Calculated properties

gamma-nitrogen (N), under 3 GPa pressure | r²SCAN+D3(BJ) (remark: doubtful: two programs disagree under rVV10) | cell volume per atom: 15 Å3/atom
monoclinic ordered LiAl0.5Ga0.5I4 (space group C2, #5), -0.75% uniaxial deformation along [001] | SevenNet-l3i5 (machine-learned potential) | strain energy: 0.036 meV/atom | uniaxial stress (tension positive): -0.035 GPa
Ti2PSe2 (space group C2/m) | r²SCAN+D3(BJ) | cell length a: 6.068 angstrom | b-axis lattice constant: 3.505 angstrom | length of lattice vector c: 9.117 angstrom | mass per unit volume: 5.000 g/cc | average distance from each atom to its closest neighbor: 2.500 angstrom | average distance between Ti and its 6 nearest neighbours: 2.508 angstrom
tetragonal NaLiSrSiO4 (space group I-4, #82), biaxial ε∥ = -1%, (001) plane | G0W0+BSE | binding energy Eb of the lowest-energy direct exciton: 0.763 eV | first bright exciton energy EX: 6.693 eV | n at 589 nm including e–h interaction: 1.747